{"compound": "stannite-type Cu₂CdSiTe₄", "system": "(110) plane strained biaxially by +3%", "method": "HSE06 hybrid DFT", "computed band gap [eV]": 0.98}
{"compound": "orthorhombic Sc₄Zn₃CuSn₄", "space_group": "Imm2, No. 44", "method": "DFT (PBEsol)", "formation energy [eV per atom]": -0.50}